Simulation summary

IrCoPtAl (space group P4mm, tetragonal), (110) slab, 7.8 Å film by r²SCAN -> vacuum work function 4.87 eV
Zr2MoRh (space group Fm-3m, cubic), (110) slab, 9.2 Å film by PBEsol -> vacuum work function 4.25 eV
Sc4PdAg3 (space group P4/mmm, tetragonal), (110) slab, 11.8 Å film by HSE06 -> vacuum work function 3.54 eV
TaIr (space group P4/mmm, tetragonal), (110) slab, 4.0 Å film by LDA -> vacuum work function 4.21 eV
Nb4RhPt3 (space group P4/mmm, tetragonal), (110) slab, 9.9 Å film by r2SCAN+SOC -> vacuum work function 4.37 eV
MgLaPd2Zn (space group I-4m2), (100) surface, 6.0 Å film by r²SCAN (remark: doubtful) -> vacuum work function 3.66 eV
SrCaAuAg, (110) film, about 8 Å thick, with Hg for the outermost Ag by MS-PBEl -> vacuum work function 2.69 eV
Y3Cu2In3 (space group P-62m), (10-10) surface, 12.9 Å film by HSE03 -> vacuum work function 3.40 eV
Ti4CuSi4 (space group C2/m, monoclinic), (010) slab, 3.6 Å film by HSE06 -> vacuum work function 3.97 eV
Mo2Co3Si4 (space group Imm2, orthorhombic), (010) slab, 11.6 Å film by r²SCAN -> vacuum work function 4.63 eV
W4Ir5Zn (space group P4/mmm, tetragonal), (110) slab, 7.8 Å film by r²SCAN -> vacuum work function 4.91 eV
Pd4Au3, (001) film, about 10 Å thick ({110} on the underlying cubic axes) by r²SCAN -> vacuum work function 4.74 eV
HfAuAl (space group P63/mmc, hexagonal), (11-20) slab, 4.4 Å film by PBEsol -> vacuum work function 4.59 eV
LaCoGeN (space group P4/nmm), (100) surface, 7.6 Å film by r2SCAN+rVV10 -> vacuum work function 3.14 eV
Mn2Fe3Co2, (110) film, about 11 Å thick (on the ordered crystal's own axes), with Pd for the outermost Co by PBEsol -> vacuum work function 4.68 eV
Au2GeBi2 (space group P-1, triclinic), (110) slab, 7.7 Å film by LDA -> vacuum work function 4.15 eV
BaPt4Si4 (space group I4/m, tetragonal), (001) slab, 6.9 Å film by optB88-vdW -> vacuum work function 4.26 eV
SrAg5In, (100) film, about 7 Å thick by HSE06 -> vacuum work function 3.90 eV
Hf5Fe4Cu (space group P4/mmm, tetragonal), (101) slab, 12.1 Å film by r²SCAN -> vacuum work function 3.90 eV
Ir2CoPt (space group P4mm, tetragonal), (110) slab, 3.8 Å film by PBEsol -> vacuum work function 5.59 eV
La5As4Bi (space group R-3m, rhombohedral), (11-20) slab, 6.5 Å film by HSE06 -> vacuum work function 3.46 eV
CN (space group Pnnm, orthorhombic), (010) slab, 13.2 Å film by LDA (remark: doubtful) -> vacuum work function 4.68 eV
Sc4Au3Ge (space group R-3m), (10-10) surface, 5.5 Å film by r²SCAN -> vacuum work function 3.55 eV
Fe4Co3 (space group R-3m, rhombohedral), (0001) slab, 11.3 Å film by HSE06 -> vacuum work function 3.85 eV
ZrRuFeSn (space group F-43m, cubic), (110) slab, 6.7 Å film by r²SCAN -> vacuum work function 4.19 eV
Ti3In3Al2 (space group P-62m), (10-10) surface, 6.4 Å film by r2SCAN+rVV10 -> vacuum work function 3.90 eV
Zr2VN3 (space group Immm, orthorhombic), (010) slab, 4.5 Å film by LDA (remark: doubtful) -> vacuum work function 2.63 eV
V2Mo, (110) film, about 11 Å thick, with Si for the outermost V by PBEsol -> vacuum work function 4.26 eV
Pt4Pd5Zn (space group Pmmm, orthorhombic), (110) slab, 6.7 Å film by r²SCAN -> vacuum work function 5.38 eV
V2GaC (space group P63/mmc, hexagonal), (10-10) slab, 7.5 Å film by HISS -> vacuum work function 3.91 eV
Hf5C4N (space group C2/m, monoclinic), (100) slab, 14.1 Å film by HSE06 -> vacuum work function 4.10 eV
ZrNiAl-type LaPdSn, (10-10) slab, 13.1 Å film by r²SCAN -> vacuum work function 2.69 eV